DFT results

Task: estimate the PBE0-D3(BJ) result for the gas-phase reaction As(CF3)Cl2 → AsCl2 + CF3.
Answer: d(As-C) to the leaving ligand in the reactant 2.036 Å, overall Wiberg-Mayer bond order between the leaving ligand and the rest of the complex 0.83, reciprocal of the compliance constant of the bond that breaks 206 N/m, Bader fragment charge of the leaving ligand before dissociation -0.34 e and electronic dissociation energy with fragments kept at their geometries in the reactant 237 kJ/mol